Computed values

crystal & space group & functional & computed E$_g$ [eV] & expt. \\
\hline
Rh1 Sc3 & Pnma, #62 & PBEsol & 0.00 & Rh1 Sc3 (phase not stated): band gap = 0 eV (a metal, no gap) \\
MgY4Te5 & I4/m & r2SCAN & 0.00 & - \\